{"formula": "rhombohedral KScSe₂", "sg": "R3m", "xc": "LDA", "remark": "doubtful: it includes the strain energy of another functional's geometry", "formation enthalpy [eV per atom]": -1.65}